Simulation summary

Cu2SnCl6, neutral vacancy on the Cu sublattice (V_Cu) in a sheet, 36-atom host supercell
functional: DFT (PBEsol)
remark: doubtful
work function: 6.13 eV

Mg6S5Se (C2/m, monoclinic), substitutional P on the S site (P_S) (site 2 of 3), 1 in every 20 substituted
functional: BEEF-vdW
total magnetization of the cell: 0.998 Bohr magnetons
maximum spin magnetic moment on a single atom: 0.261 Bohr magnetons

(10-11) Ca4Au2Ge surface (R-3m, rhombohedral), 12.9 Å thin film
functional: DFT (PBEsol)
electronic density of states near the Fermi level (within about 0.2 eV): 0.424 states/eV per atom

Co3Pd2 (P3m1)
functional: DFT-LDA
electronic density of states near the Fermi level (within about 0.4 eV): 1.125 states/eV per atom
spin polarisation near the Fermi level: -56.49 %
maximum spin magnetic moment on a single atom: 1.875 Bohr magnetons

W2Nb2V3CrC6 (Pm, monoclinic)
functional: r2SCAN meta-GGA
electronic density of states near the Fermi level (within about 0.4 eV): 0.498 states/eV per atom

In3Ga6As8Te (R3m), far pair
functional: DFT (PBEsol)
calculated E_LUMO − E_HOMO: 0.000 eV

CuHg2GaSe4 (I-42m, tetragonal)
functional: HSE03
calculated largest gap near E_F: 0.308 eV
calculated E_LUMO − E_HOMO: 0.308 eV

(11-20) ordered K1.5Na1.5Bi surface (P3m1, trigonal), 11.3 Å thin film
functional: HSEsol
calculated minimum direct band gap: 0.594 eV

CaYPt4Sn2 (P-6m2, hexagonal), neutral vacancy on the Pt sublattice (V_Pt) (next to 1 Ca, 4 Pt, 3 Sn and 3 Y), 32-atom host supercell
functional: HSE06 hybrid DFT
electronic density of states near the Fermi level (within about 0.4 eV): 0.420 states/eV per atom

Y3Sc2InN6 (P2/m), neutral Sc-on-Y antisite (site 1 of 2), 24-atom cell
functional: HSE06 hybrid DFT
calculated largest gap near E_F: 1.468 eV
calculated E_LUMO − E_HOMO: 1.468 eV

In3Ga5Se5S3 (P3m1, trigonal), neutral S-on-Se antisite defect (S_Se) (site 2 of 5), 64-atom cell, chemical potentials of the pure elements
functional: PET-OMat-S+D3(BJ) (machine-learned potential)
formation energy E_f: -0.25 eV

Ba2Pd4As2BiSb (Cmcm, orthorhombic)
functional: r2SCAN meta-GGA
V/N: 23.5 A^3/atom